We ran r2SCAN on an O atom (bonded to 1 In and 2 Ga; 2.51 Å from the defect) at an O vacancy (charge +2; the missing O was bonded to 2 In and 2 Ga; nearest metals In at 2.3 Å, Ga at 2.5 Å, In at 2.6 Å, Ga at 3.0 Å and Ga at 3.3 Å) in amorphous InGaZnO4 of low density (5.53 g/cm³) (remark: such values missed their lab check; a learned potential made the glass) and found that its quadrupole coupling C_Q of ¹⁷O is 5.01 MHz and its field-gradient asymmetry η is 0.75.